DFT results

According to r2SCAN+rVV10, YIn3Br6 in No. 14 has a distance to the next valence band of 0.00 eV. According to r2SCAN+rVV10, Rb3K5Cl8 in R-3m has a distance to the next valence band of 0.00 eV.